{"formula": "RbCsSc2Se4", "sg": "P-6m2", "xc": "PBEsol+SOC", "hole effective mass (harmonic mean over directions) [m_e]": 0.429}
{"formula": "Li2CrOBr5", "sg": "Cm", "xc": "TM", "remark": "doubtful", "hole effective mass (harmonic mean over directions) [m_e]": 3.277}
{"formula": "Cu2CdSiS2Se2", "sg": "C2", "xc": "r²SCAN", "hole effective mass (harmonic mean over directions) [m_e]": 0.456}
{"formula": "KNaAu2Se2", "sg": "#38", "xc": "vdW-DF", "hole effective mass (harmonic mean over directions) [m_e]": 0.927}
{"formula": "Cd6SeTe5", "sg": "#146", "xc": "PBEsol+D3(BJ)", "hole effective mass (harmonic mean over directions) [m_e]": 0.150}
{"formula": "AsVO4", "sg": "#141", "xc": "DFT-LDA", "hole effective mass (harmonic mean over directions) [m_e]": 0.500}
{"formula": "Rb2TeO4", "sg": "#139", "xc": "mBEEF", "hole effective mass (harmonic mean over directions) [m_e]": 2.635}
{"formula": "Bi2Si2O7", "sg": "#12", "xc": "optB88-vdW", "hole effective mass (harmonic mean over directions) [m_e]": 0.891}
{"formula": "SrHfF6", "sg": "#166", "xc": "r²SCAN", "remark": "doubtful", "hole effective mass (harmonic mean over directions) [m_e]": 2.931}
{"formula": "Mg6S5Se", "sg": "#12", "xc": "GGA-PBEsol", "hole effective mass (harmonic mean over directions) [m_e]": 0.464, "G_H [GPa]": 52.61, "E_VRH [GPa]": 128.1, "Voigt-Reuss-Hill Poisson ratio ν_VRH": 0.217, "longitudinal sound velocity v_l (polycrystalline) [km s⁻¹]": 6.986}
{"formula": "Y2ZnGeO6", "sg": "R-3", "xc": "MS1", "remark": "doubtful", "hole effective mass (harmonic mean over directions) [m_e]": 1.575}
{"formula": "La4S2TeSeH4", "sg": "#12", "xc": "GGA-PBEsol", "hole effective mass (harmonic mean over directions) [m_e]": 0.686, "G_H [GPa]": 52.16, "E_VRH [GPa]": 128.1, "Γ-point frequency of the computational cell's topmost phonon branch [1/cm]": 1080, "La2SSeH2–La2STeH2 mixing energy (P-3m1 endmembers as reference) [meV per atom]": 10.88, "Voigt-Reuss-Hill Poisson ratio ν_VRH": 0.228}
{"formula": "HfZr2S3Se3", "sg": "#156", "xc": "GGA-PBEsol", "hole effective mass (harmonic mean over directions) [m_e]": 0.290}
{"formula": "ZrSn2S3Se3", "sg": "P3m1", "xc": "rVV10", "hole effective mass (harmonic mean over directions) [m_e]": 0.643, "G_H [GPa]": 20.07, "E_VRH [GPa]": 50.74, "elastic stiffness coefficient c11 [GPa]": 108.2, "elastic stiffness coefficient c12 [GPa]": 29.30}
{"formula": "Cs2GeCl4Br2", "sg": "#139", "xc": "GGA-PBEsol", "remark": "doubtful", "hole effective mass (harmonic mean over directions) [m_e]": 1.382}
{"formula": "KCu3O2", "sg": "#164", "xc": "GGA-PBEsol", "hole effective mass (harmonic mean over directions) [m_e]": 0.821, "G_H [GPa]": 6.42, "E_VRH [GPa]": 17.39, "elastic stiffness coefficient c11 [GPa]": 50.82, "elastic stiffness coefficient c12 [GPa]": 24.16}
{"formula": "KRbI2BrCl", "sg": "P1", "xc": "r²SCAN", "remark": "doubtful", "hole effective mass (harmonic mean over directions) [m_e]": 2.228}
{"formula": "Mg2SnGeAs4", "sg": "I-4", "xc": "TM", "hole effective mass (harmonic mean over directions) [m_e]": 0.201}
{"formula": "BaMgPH", "sg": "#186", "xc": "r²SCAN", "hole effective mass (harmonic mean over directions) [m_e]": 0.674}
{"formula": "RbSnSb", "sg": "#160", "xc": "r²SCAN", "hole effective mass (harmonic mean over directions) [m_e]": 0.281}
{"formula": "Ca3S2Se", "sg": "#164", "xc": "HLE16", "hole effective mass (harmonic mean over directions) [m_e]": 0.724}
{"formula": "Na3ScO3", "sg": "#221", "xc": "HSE", "remark": "doubtful", "hole effective mass (harmonic mean over directions) [m_e]": 0.787}
{"formula": "Mg3Hf3Ir3In2Ga", "sg": "#44", "xc": "r2SCAN+rVV10", "remark": "doubtful", "hole effective mass (harmonic mean over directions) [m_e]": 0.562}
{"formula": "HfZr3O8", "sg": "Pm", "xc": "r²SCAN", "hole effective mass (harmonic mean over directions) [m_e]": 1.176, "Γ-point frequency of the computational cell's topmost phonon branch [1/cm]": 694.9, "HfO2–ZrO2 mixing energy (Pnma endmembers as reference) [meV per atom]": 0.268}
{"formula": "AuSnAs", "sg": "#160", "xc": "MS2", "hole effective mass (harmonic mean over directions) [m_e]": 0.248}
{"formula": "CsLiHfBr4Cl2", "sg": "#5", "xc": "r²SCAN", "remark": "doubtful", "hole effective mass (harmonic mean over directions) [m_e]": 5.957}
{"formula": "Ba4Cu2AsP", "sg": "P2/m", "xc": "GGA-PBEsol", "remark": "doubtful: two programs disagree under PBEsol", "hole effective mass (harmonic mean over directions) [m_e]": 1.452}
{"formula": "BiScSb2S6", "sg": "#160", "xc": "rVV10", "hole effective mass (harmonic mean over directions) [m_e]": 0.837}
{"formula": "LuHTeSe", "sg": "#6", "xc": "rVV10", "hole effective mass (harmonic mean over directions) [m_e]": 0.306, "G_H [GPa]": 15.27, "E_VRH [GPa]": 38.11, "Voigt-Reuss-Hill Poisson ratio ν_VRH": 0.247}
{"formula": "Rb2AuCuTe2", "sg": "#12", "xc": "r²SCAN", "hole effective mass (harmonic mean over directions) [m_e]": 0.397}
{"formula": "ordered CdAs0.25P1.75", "sg": "#3", "xc": "GLLB-SC", "hole effective mass (harmonic mean over directions) [m_e]": 0.615}
{"formula": "Sc3LuO6", "sg": "#156", "xc": "GGA-PBEsol", "hole effective mass (harmonic mean over directions) [m_e]": 0.848, "elastic stiffness coefficient c11 [GPa]": 283.5, "elastic stiffness coefficient c12 [GPa]": 170.2, "elastic stiffness coefficient c13 [GPa]": 123.0, "elastic stiffness coefficient c33 [GPa]": 208.8}